Calculated properties

At the DFT (PBEsol) level, hexagonal TlKSi (space group P-6m2) (remark: without LO-TO splitting) shows a highest phonon wavenumber at q = 0 (without LO–TO splitting) of 271 cm-1.

At the DFT (PBEsol) level, tetragonal GeSi4C4Sn (space group I-4) shows a second-order elastic constant C44 of 157.9 GPa, a ν_VRH of 0.200, a Vickers hardness (empirical model) of 18.44 GPa, a polycrystalline longitudinal sound velocity of 8.530 km/s, a transverse wave speed c_T in a polycrystalline solid of 5.226 km/s and a θ_D from the mean sound velocity of 729.4 K.

According to PET-OMat-S (machine-learned potential), tetragonal ScZn2LiSe4 (space group I-42m) (at 1 GPa) (remark: without LO-TO splitting) has a highest phonon wavenumber at q = 0 (without LO–TO splitting) of 349 cm-1.

At the MACE-MPA-0+D3(BJ) (machine-learned potential) level, monoclinic Sb4Se4TeS (space group P2/m) (-0.5% (001) biaxial strain) shows a volume of 26 Å³ per atom.

At the HSE06+BSE level, rhombohedral HfCdN2 (space group R-3m) shows a BSE refractive index at 589 nm of 3.090.

According to r2SCAN+D3(BJ), trigonal Zr2SSeTe2 (space group P3m1) (at 0.5 GPa) has a volume change of -1.708 %.

According to r2SCAN meta-GGA, La4RuIr (space group Cmmm) has a D(E) averaged from about 0.2 eV below to about 0.2 eV above E_F of 0.640 states/eV per atom, a direction-averaged Drude plasma frequency of 2.600 eV and a ρ × λ (directional average) of 26.96 10⁻¹⁶ Ω m².

According to PET-OMAD-S+D3(BJ) (machine-learned potential), orthorhombic B4P2AsSb (space group Amm2) has a volume of 13 Å³ per atom.

According to HSE06 hybrid DFT, trigonal calcium magnesium dioxide (space group P3_121) has a volume of 14 Å³ per atom.

According to PET-OMAD-S (machine-learned potential), rhombohedral SnCa3Sr3S8 (space group R-3m) (uniaxial strain ∥ [11-20]: +3%) has an E_strained − E_unstrained of 4.603 meV atom⁻¹ and a uniaxial stress (tension positive) of 1.940 GPa.

According to PET-OMat-S+D3(BJ) (machine-learned potential), monoclinic Cd2SrRbKS4 (space group Cm) has a bulk modulus K of 27 GPa.

At the HSE06 hybrid DFT level, monoclinic MoSi3C4 (space group Cm) shows a calculated energy band gap of 0.0 eV.